Calculated properties

Within DFT-HSE06, Mg2Hg2Te3Se (C2) is found to have a calculated least direct gap of 1.54 eV and a calculated band gap with spin-orbit coupling of 1.32 eV.

PdGdKO3 (C2/m) was studied in DFT-HSE06, where its calculated least direct gap equals 2.70 eV and its calculated band gap with spin-orbit coupling equals 2.40 eV.

Within DFT-HSE06, Sb2Te2S (R-3m) is found to have a calculated least direct gap of 0.34 eV.

Within DFT-HSE06, CuAg2AsS4 (I-42m) is found to have a calculated least direct gap of 1.29 eV, a calculated band gap with spin-orbit coupling of 1.27 eV, a density of 4.68 g/cm³ and an energy above competing phases of 37 meV/atom.

Within DFT-HSE06, Au2SrO4 (I4_1/a) is found to have a calculated least direct gap of 3.30 eV.

Within DFT-HSE06, zirconium(III) chloride (C2/m) is found to have a calculated least direct gap of 1.46 eV and a calculated band gap with spin-orbit coupling of 1.27 eV.

alumotantite (aluminum orthotantalate) was studied in DFT-HSE06, where its calculated least direct gap equals 5.03 eV.

Zn3Mn9O16 (P-4m2) was studied in DFT-HSE06, where its calculated least direct gap equals 2.81 eV.